Q: What does r2SCAN meta-GGA give for Re₂Gd₂Ge₂C (No. 12)?
A: The volumetric mass density is 11.18 g/cc, the energy above the convex hull of competing phases is 2 meV/atom, the crystal binding energy relative to isolated atoms is 6.06 eV atom⁻¹ and the DOS at EF is 0.46 per eV per atom.

Task: estimate the r2SCAN meta-GGA result for VGa3 (C2/m) (no spin).
Answer: volumetric mass density 7.29 g/cc, crystal binding energy relative to isolated atoms 3.42 eV atom⁻¹ and DOS at EF 0.547 per eV per atom

Task: estimate the r2SCAN+U result for VSiO4 (I41md).
Answer: volumetric mass density 4.52 g/cc and energy above the convex hull of competing phases 86 meV/atom

Q: What does DFT (PBE) give for CrLaN₂ (No. 123)?
A: The volumetric mass density is 6.85 g/cc, the crystal binding energy relative to isolated atoms is 5.64 eV atom⁻¹ and the DOS at EF is 0.46 per eV per atom.

Q: What does r2SCAN meta-GGA give for Fe2NiPd2Pt3 (Pmm2)?
A: The volumetric mass density is 14.35 g/cc, the energy above the convex hull of competing phases is 6 meV/atom, the crystal binding energy relative to isolated atoms is 5.16 eV atom⁻¹ and the DOS at EF is 0.58 per eV per atom.

Q: What does DFT (PBE) give for AgCdInI6 (C2)?
A: The volumetric mass density is 2.41 g/cc and the crystal binding energy relative to isolated atoms is 1.98 eV atom⁻¹.

Task: estimate the r2SCAN+rVV10 result for OsTh₂Cl₂ (No. 164).
Answer: volumetric mass density 8.65 g/cc, crystal binding energy relative to isolated atoms 6.28 eV atom⁻¹ and DOS at EF 0.233 per eV per atom

Task: estimate the r2SCAN+rVV10 result for Tl₃BrCl₂ (No. 164).
Answer: volumetric mass density 7.42 g/cc, energy above the convex hull of competing phases 5 meV/atom and crystal binding energy relative to isolated atoms 2.98 eV atom⁻¹

Task: estimate the r2SCAN meta-GGA result for Co₂Sr₃O₇ (No. 139).
Answer: volumetric mass density 5.67 g/cc, energy above the convex hull of competing phases 50 meV/atom, crystal binding energy relative to isolated atoms 5.04 eV atom⁻¹ and DOS at EF 0.39 per eV per atom

Task: estimate the r2SCAN meta-GGA result for ReVTa₂ (No. 225).
Answer: volumetric mass density 15.58 g/cc, crystal binding energy relative to isolated atoms 7.34 eV atom⁻¹ and DOS at EF 0.81 per eV per atom

In experiments on Mg2Si (Fm-3m), the density is 2 g/cm³ (293 K, approximate value).
Q: What does DFT (PBE) give for anticotunnite Mg₂Si?
A: The volumetric mass density is 2.14 g/cc, the energy above the convex hull of competing phases is 55 meV/atom, the crystal binding energy relative to isolated atoms is 2.62 eV atom⁻¹ and the DOS at EF is 0.20 per eV per atom.

Task: estimate the r2SCAN meta-GGA result for AgCeSb₂ (No. 129).
Answer: volumetric mass density 7.83 g/cc, energy above the convex hull of competing phases -74 meV/atom and crystal binding energy relative to isolated atoms 3.77 eV atom⁻¹

Q: What does DFT (PBE) give for WLa₆O₁₂ (No. 148)?
A: The volumetric mass density is 6.51 g/cc, the energy above the convex hull of competing phases is -9 meV/atom and the crystal binding energy relative to isolated atoms is 7.00 eV atom⁻¹.

Q: What does r2SCAN meta-GGA give for HfCaN₂ (No. 166)?
A: The volumetric mass density is 7.88 g/cc, the energy above the convex hull of competing phases is -183 meV/atom and the crystal binding energy relative to isolated atoms is 6.32 eV atom⁻¹.

Task: estimate the r2SCAN meta-GGA result for LuFe3Co2 (P6/mmm).
Answer: volumetric mass density 9.04 g/cc, energy above the convex hull of competing phases 80 meV/atom, crystal binding energy relative to isolated atoms 4.74 eV atom⁻¹ and DOS at EF 0.53 per eV per atom

Q: What does r2SCAN+rVV10 give for KYS2 (R-3m)?
A: The volumetric mass density is 3.13 g/cc, the energy above the convex hull of competing phases is -213 meV/atom and the crystal binding energy relative to isolated atoms is 5.06 eV atom⁻¹.

Q: What does r2SCAN+rVV10 give for BiSrLi (No. 62)?
A: The volumetric mass density is 5.88 g/cc, the energy above the convex hull of competing phases is -84 meV/atom and the crystal binding energy relative to isolated atoms is 3.05 eV atom⁻¹.

Task: estimate the r2SCAN meta-GGA result for Al₄Sc₃Ce (No. 166).
Answer: volumetric mass density 3.83 g/cc, crystal binding energy relative to isolated atoms 4.21 eV atom⁻¹ and DOS at EF 0.35 per eV per atom

Task: estimate the r2SCAN meta-GGA result for SnBeYb (No. 186).
Answer: volumetric mass density 8.09 g/cc, crystal binding energy relative to isolated atoms 3.43 eV atom⁻¹ and DOS at EF 0.30 per eV per atom

Task: estimate the r2SCAN meta-GGA result for YCuTe2 (Pnma).
Answer: volumetric mass density 5.95 g/cc and crystal binding energy relative to isolated atoms 4.19 eV atom⁻¹

Q: What does r2SCAN+U give for IrNiNa₂O₄ (No. 10)?
A: The volumetric mass density is 7.00 g/cc and the energy above the convex hull of competing phases is -12 meV/atom.

Q: What does r2SCAN+U give for FeTaCl2F6 (P4/m)?
A: The volumetric mass density is 2.65 g/cc.

When MgO2H2 (P-3m1) is measured, the density is 2.4 g/cm³ (brucite, synthetic).
Task: estimate the vdW-DF3-opt2 result for brucite MgO₂H₂.
Answer: volumetric mass density 2.41 g/cc and energy above the convex hull of competing phases -17 meV/atom

Task: estimate the DFT (PBE) result for TiHfCoO₅ (No. 36).
Answer: volumetric mass density 6.03 g/cc and crystal binding energy relative to isolated atoms 6.61 eV atom⁻¹